{"formula": "the reaction Al(C2H5)3Cl* + RuCl3* → Al(C2H5)2Cl* + Ru(C2H5)Cl3* on Al-terminated RuAl(100)", "xc": "RPBE//rev-vdW-DF2", "remark": "this method puts whole depositions too far uphill; a pose with a barely broken bond is lower; a bond is so stretched that an adsorbate may be little more than its pieces", "reaction energy (each species adsorbed separately) [eV]": -0.42}
{"formula": "Si(111) surface with every top-layer atom capped by a single Cl", "case": "recoil ejection of SiCl from the surface, kick 25° from the outward normal at a random open azimuth to the group SiCl as a whole, which has 3 Si-Si bonds to the surface and whose Si lies 2.06 Å below the highest atom, 1.15 nm² cell at 0 K, one trajectory after a recoil of 9.819 eV", "xc": "r2SCAN molecular dynamics", "force pulling the SiCl back (at 115.02 fs) [eV/Å]": 1.17, "force pulling the SiCl back (at 142.56 fs) [eV/Å]": 0.76, "force pulling the SiCl back (at 176.41 fs) [eV/Å]": 0.18, "force pulling the SiCl back (at 214.72 fs) [eV/Å]": 0.03}
{"formula": "low-density a-InGaZnO4 model with ρ = 4.75 g·cm⁻³", "case": "O atom (bonded to 1 In and 2 Ga; 2.90 Å from the defect) at an O vacancy (charge 0; the missing O was bonded to 1 In, 2 Ga and 1 Zn; nearest metals Ga at 1.6 Å, In at 2.1 Å, Ga at 2.2 Å, Zn at 2.5 Å and Ga at 2.9 Å)", "xc": "r²SCAN", "remark": "not checked against measurements; a learned potential made the glass; with the core hole its sign may differ", "initial-state O 1s binding-energy shift (relative to its element's mean in the defect-free film) [eV]": -0.19, "initial-state O 1s binding-energy shift (relative to the same atom without the defect) [eV]": 0.06}
{"formula": "a-TiO2 with an OH site density of 4.1 sites/nm²", "case": "reaction MoOF4 → MoOF3* + F*, A = 1.46 nm², P = 10 Pa", "xc": "transition-state theory on ωB97M-V//r2SCAN+rVV10", "remark": "r2SCAN+rVV10 missed its lab check on sticking probabilities; a lower path may exist; one patch of a glass that a learned potential made; with estimated vibrations", "log10 of the rate constant of the reaction from the adsorbed state in s⁻¹ (250 °C)": 6.2}
{"formula": "manganese at the Σ3 (111) coherent twin boundary with a [1-10] tilt axis in fcc copper", "case": "on Cu sites, solute coverage 1.51 atoms/nm²", "xc": "LDA + Landauer transport", "remark": "the same calculation in r2SCAN missed its lab check on pure metals' clean boundaries; the solute hardly binds there; the solute's site lies off the boundary plane; what a magnetic solute adds depends strongly on the functional; may not be converged", "specific resistance added to the clean boundary's [fΩ m²]": 0.0896, "specific resistance [fΩ m²]": 0.115, "mean electron reflection probability [%]": 11.4, "Landauer conductance per area [×10¹⁵ S/m²]": 0.9894}
{"formula": "AlN (wurtzite), In content 16.7% of cation sites", "case": "(0001)-oriented film at -1% biaxial strain, single Al40In8N48 special quasirandom structure", "xc": "r2SCAN+rVV10", "mean Born effective charge of Al (perpendicular to c) [e]": 2.55, "mean Born effective charge of Al (along c) [e]": 2.68, "mean Born effective charge of In (perpendicular to c) [e]": 2.64, "mean Born effective charge of In (along c) [e]": 2.85, "mean Born effective charge of N (perpendicular to c) [e]": -2.57, "mean Born effective charge of N (along c) [e]": -2.71}
{"formula": "Ru(0001) whose terrace holds 4.0 Cl atoms per nm²", "case": "etch step *RuCl3 + *Cl → RuCl4(g) (the Ru is an adatom, and takes Cl from the terrace), in-plane supercell area: 1.01 nm2", "xc": "RPBE//r2SCAN+rVV10", "remark": "not checked against measurements; a structure isn't fully relaxed; the open-shell product is less sure", "desorption energy of the gaseous product [eV]": 3.47, "desorption energy of the gaseous product (from its lowest adsorbed form found) [eV]": 3.62}
{"formula": "dissociative electron ionisation of isolated WF(NH2) (products: WF, NH2⁺, 2 e⁻)", "xc": "ωB97M-V//ωB97X-D3(BJ)", "remark": "not checked against measurements; a ground state's spin is unsure", "thermochemical threshold energy at 0 K [eV]": 15.75}
{"formula": "the reaction Al(CH3)3* → Al(CH3)2* + CH3* on Al-terminated θ-CuAl2(001) precovered with 1.6 hfac per nm²", "case": "1.83 nm² cell, hfac: hexafluoroacetylacetonate", "xc": "RPBE//rev-vdW-DF2", "remark": "the surface itself rearranges; the barrier may be far too high, as the path may not begin at the reactant's lowest pose; the layer rearranges into a higher form than its reference, and a lower one may exist", "activation barrier from the adsorbed reactant [eV]": 0.65}
{"formula": "amorphous Si3N4, surface groups: 4.3 NH2/nm² + 4.3 NH/nm²", "case": "reaction N-H* + Ru(tmm)(CO)3 → N-Ru(CO)3(tmm·H)* (Ru(tmm)(CO)3 = tricarbonyl(trimethylenemethane)ruthenium) at a full inhibitor layer of methanesulfonic acid (bound by MeSO3H + NH2* → CH3SO3* + NH3; 3.4 per nm²), less one molecule per cell,, 1.16 nm² periodic slab model", "xc": "r2SCAN+rVV10", "remark": "one patch of a glass that a learned potential made; the slab has a lower form", "Bader charge of the reacting N atom at the transition state [e]": -1.62, "Bader charge of the reacting H atom at the transition state [e]": 0.36, "Bader charge of the reacting Ru atom at the transition state [e]": 1.00, "Bader charge of the reacting C atom at the transition state [e]": -0.20}
{"formula": "a-In–Ga–Zn–O with cation ratio In:Ga:Zn = 2:1:1", "case": "O atom (bonded to 1 In, 1 Ga and 2 Zn; 2.73 Å from the defect) at an O vacancy holding one H (charge -1; as H on metal; the missing O was bonded to 3 In and 1 Zn; nearest metals In at 2.0 Å, In at 2.1 Å, Zn at 2.3 Å, In at 2.5 Å and Zn at 3.3 Å)", "xc": "r²SCAN", "remark": "such values missed their lab check; a learned potential made the glass; it may ionize in a larger cell; metals trap two of the electrons, and in HSE06 such forms are almost never as stable as charge +1; includes a lasting rearrangement of the glass", "quadrupole coupling C_Q of ¹⁷O [MHz]": 2.86, "field-gradient asymmetry η": 0.54}
{"formula": "Co/Si-terminated CoSi2(110) slab with Al substituted for one of its top-layer Si atoms", "xc": "RPBE on rescaled rev-vdW-DF2 geometries", "remark": "the same calculation in rev-vdW-DF2 missed its lab check on pure metals", "substitution energy (Al taken from solid Al, Si returned to solid Si) [eV]": 0.03, "segregation energy (from the like site 3.8 Å deep, negative if this site is favored) [eV]": -0.01}
{"formula": "a-SiO2 with an OH site density of 4.1 sites/nm²", "case": "HfI4 adsorbed on a full inhibitor layer of (dimethylamino)trimethylsilane (bound by SiMe3(NMe2) + H* → SiC3H9* + C2H7N; 2.8 per nm²), less one molecule per cell,, A = 1.45 nm², P = 10 Pa", "xc": "transition-state theory on r2SCAN+rVV10", "remark": "not checked against measurements; one patch of a glass that a learned potential made; the slab has a lower form; with estimated vibrations", "log10 of the equilibrium fractional coverage by the intact molecule, ignoring reactions (250 °C)": -7.1}
{"formula": "a Si dangling bond (backed by one Ge, one O and one Si) near the interface of HfO2/SiO2 on Si0.75Ge0.25(001) strained to Si", "case": "0.6 Å into the Si0.75Ge0.25 from interface 1, the upper (001) face of Si0.75Ge0.25 against SiO2, total charge +1, reaction: Si-H → bare Si + H in a nearby bond", "xc": "HSE06 + transition-state theory with a kT/h prefactor", "remark": "one path at one site in one model; this method missed its lab check", "log10 of the zero-point-corrected reverse rate per second (at 125 °C)": 3.7, "log10 of the zero-point-corrected reverse rate per second (at 400 °C)": 7.7}
{"formula": "a-HfO2 with an OH site density of 6.7 sites/nm²", "case": "inhibitor layer of CF3COOH (bound by CF3COOH + OH* → C2O2F3* + H2O), 1.19 nm² surface unit cell, packing density 0.8 molecules/nm²", "xc": "r2SCAN+rVV10", "remark": "one patch of a glass that a learned potential made", "mean length of the O-Hf bonds to the surface [Å]": 2.25, "mean Bader charge of a molecule's largest adsorbed fragment [e]": -0.80, "change in the cell's dipole moment from the uninhibited surface (positive if its positive end points outward) [e Å]": -0.17}
{"formula": "Al2O3 (amorphous, 7.2 surface OH per nm²)", "case": "C atom (bonded to 3 H and Si; one of 3 alike) of intact adsorbed SiMe3(OEt), adsorbate coverage of 0.90 per nm²", "xc": "PBEsol ΔSCF on r2SCAN+rVV10 geometries", "remark": "not checked against measurements; one small patch, and a learned potential made the glass; the surface is metastable, as it has a lower form", "core-level C 1s binding-energy shift (relative to C bonded to 3 H and Si in gaseous SiMe3(OEt)) [eV]": -0.05}
{"formula": "neutral Tc atom interacting with a neutral Hf atom in vacuum", "case": "lowest-energy state found, with respect to the isolated atoms", "xc": "scalar-relativistic MP2", "remark": "not checked against measurements", "interaction energy (0.9 Å apart) [eV]": 346.0, "interaction energy (1 Å apart) [eV]": 202.4}
{"formula": "free-standing (111) slab of polar orthorhombic (Pca21) ZrO2 with 5 cation layers", "case": "top and bottom surfaces each with 6 adsorbed H2O per 46 Å² cell, polar direction c", "xc": "r2SCAN on r2SCAN+rVV10 geometries", "remark": "not checked against measurements; some molecules are loosely bound and turn easily; sensitive to the arrangement of H", "vacuum level at the polarization's positive face minus that at its negative face [eV]": -2.75}
{"formula": "SiO2-covered Si(001)", "case": "O atom (bonded to 2 Si at 1.62 to 1.63 Å with an angle of 148°; 2.0 Å from the defect's centre; 0.7 Å into the Si from the interface) at a Si dangling bond (backed by two Si and one O) with added F (charge 0; 0.7 Å into the Si from the interface) in a stack", "xc": "r2SCAN ΔSCF on HSE06 geometries", "remark": "atoms' shifts narrowly missed their lab check; one small model of the interface", "core-level O 1s binding-energy shift (relative to the same atom without the defect) [eV]": 0.16}
{"formula": "amorphous In-Ga-Zn oxide (In:Ga:Zn = 4:1:1)", "case": "O atom (neighbours In at 2.00 Å (which has 5 O), In at 2.06 Å (6 O), In at 2.19 Å (5 O)), defect-free, quenched sample 3, 1 eV broadening, energy scale calibrated to ZnO's measured peak", "xc": "LAK with a full core hole on r2SCAN geometries", "remark": "such values missed their lab check; a learned potential made the glass", "peak energy of the O K-edge absorption (5th of 5 peaks) [eV]": 545.2}
{"formula": "tetragonal (P4mm) BaTiO3(001) sandwiched between SrO-terminated SrRuO3(001) electrodes under short-circuit conditions", "case": "17 cation planes thick, ending in TiO2, cubic perovskite SrRuO3 strained to fit the film, abrupt single-domain model, with Zr in place of all the outermost cations at its top interface, at the top electrode", "xc": "r2SCAN+rVV10", "remark": "this method missed its lab check; a band edge is near the Fermi level in r2SCAN+rVV10, so carriers may spill into the film; includes any change in the interface's bonding", "change in the electron barrier on polarization switching (pointing away from the electrode minus toward it) [eV]": 0.20, "change in the electron barrier on polarization switching (pointing away from the electrode minus toward it, scaled to a thick film) [eV]": 0.26, "effective screening length [Å]": 0.034}
{"formula": "polar o-Hf0.5Zr0.5O2 with 6.25% of the cations replaced by Sc and 1.56% of the O sites left vacant as compensation", "case": "(001)-oriented film at +2% biaxial strain, single Hf15Zr15Sc2O63 special quasirandom structure", "xc": "r2SCAN+rVV10", "density [g/cm³]": 7.746, "effective polar phonon frequency [cm-1]": 287}
{"formula": "t-Hf0.5Zr0.5O2 (001) slab in vacuum (P42/nmc, 4 cation layers)", "case": "Miller indices referred to a 3.6 × 3.6 × 5.2 Å cell, alternating Hf and Zr planes, 2 H2O adsorbed per 26 Å² cell on each surface", "xc": "r2SCAN on r2SCAN+rVV10 geometries", "remark": "the same calculation in r2SCAN+rVV10 missed its lab check; it may have no barrier to the lower form; only metastable", "surface energy (mean of both faces, relative to the crystal and free H2O at 0 K) [J/m²]": -0.02, "energy change from the bare film (per H2O taken up, negative if favorable) [eV]": -1.146}
{"formula": "CsCl-type NiAl(110) roughened by a half-monolayer strip of its own atoms between two straight steps", "case": "distance between step edges ≈ 12.1 Å, surface repeat unit of 70 Å²", "xc": "LAK + Boltzmann transport", "remark": "the same calculation in r2SCAN missed its lab check on pure metals", "diffuseness 1 - p of electron scattering (share of drift momentum lost, 0 if specular)": 0.599, "added resistivity times thickness per surface of a thick film (averaged over current directions) [μΩ cm nm]": 8.33, "added resistivity times thickness per surface of a thick film (current along [001], parallel to the steps) [μΩ cm nm]": 5.96, "added resistivity times thickness per surface of a thick film (current along [1-10], across the steps) [μΩ cm nm]": 10.69}